Computed values

With GGA-PBEsol, we obtain for the (010) face of monoclinic W3GeSi5 (space group Cm) (9.1 Å thin film) a mean NN distance of 2.528 Å, a slab thickness between the outermost nuclei of 7.380 Å and a min. internuclear distance of 2.480 Å.